Calculated properties

We ran r²SCAN on a Zn atom (neighbours O at 1.95, 2.01 and 2.04 Å; H at 1.59 Å; nearest metal Zn at 2.71 Å; 1.59 Å from the defect) at interstitial H (charge -1; as H on metal; nearest metals Zn at 1.6 Å, Zn at 2.0 Å, In at 2.7 Å, Ga at 2.8 Å and Zn at 3.1 Å) in non-crystalline InGaZnO4 formed by cooling at 270 kelvin per picosecond (remark: such values missed their lab check; a learned potential made the glass; usually not the lowest form at this charge; includes a lasting rearrangement of the glass) and found that its C_Q (e²qQ/h) of ⁶⁷Zn is -21.2 MHz and its EFG tensor asymmetry is 0.65.